We ran PET-OMat-S (machine-learned potential) on the tetragonal Ti3PdNi2 (110) surface in P4/mmm (t_film = 7.9 Å) and found that its surface energy is 1.59 J/m^2.